Simulation summary

According to LDA, Na2BaSnO4 in I-42m (remark: doubtful: it includes the strain energy of another functional's geometry) has an energy of formation of -2.18 eV per atom.
At the r2SCAN level, trigonal ScCo2ZnGe2 in P-3m1 shows an energy of formation of -0.35 eV per atom.
At the MACE-MPA-0 (machine-learned potential) level, tetragonal NiCuAl2 in I-4m2 shows an energy of formation of -0.38 eV per atom.
According to PET-OMat-S (machine-learned potential), tetragonal TaZnAl2 in I-4m2 has an energy of formation of -0.19 eV per atom.
At the SCAN level, monoclinic Cd3Sc3As3SeS2 in Cm (remark: doubtful: it includes the strain energy of another functional's geometry) shows an energy of formation of -0.94 eV per atom.
At the SCAN+rVV10 level, rhombohedral CaSrSeTe in R3m shows an energy of formation of -2.09 eV per atom.
According to vdW-DF3-opt2, triclinic ZnCdSi2P3As in P1 has an energy of formation of -0.22 eV per atom.
At the optB86b-vdW level, tetragonal YZrAs in P4/nmm shows an energy of formation of -1.05 eV per atom.